Computed values

Cu2CdSiSe3S [Cm]
functional: HSE06 hybrid DFT
heat of formation: -0.56 eV/atom

tetragonal La₂Te [I4/mmm, tetragonal]
functional: DFT (PBEsol)
heat of formation: -1.09 eV/atom